| Formula | Space group | Functional | Result |
|---|---|---|---|
| ScCoCuGa | F-43m | r2SCAN meta-GGA | total magnetic moment per atom 0.00 μ_B/atom |
| Mn4InGeC2 | P-6m2 | r2SCAN meta-GGA | Mn 3d projected DOS at the Fermi level (states/eV per Mn atom) 0.47; In 5s projected DOS at the Fermi level (states/eV per In atom) 0.028; In 5p projected DOS at the Fermi level (states/eV per In atom) 0.10; Ge 4s projected DOS at the Fermi level (states/eV per Ge atom) 0.008; Ge 4p projected DOS at the Fermi level (states/eV per Ge atom) 0.082; C 2p projected DOS at the Fermi level (states/eV per C atom) 0.056 |